Al on Ta's site in amorphous Ru37Ta37N26, mean over sites; PBEsol on r²SCAN geometries (remark: not checked against measurements; a learned potential made the glass; only 2 sites gave a value); substitutional formation energy referenced to bulk Al and bulk Ta: 0.86 eV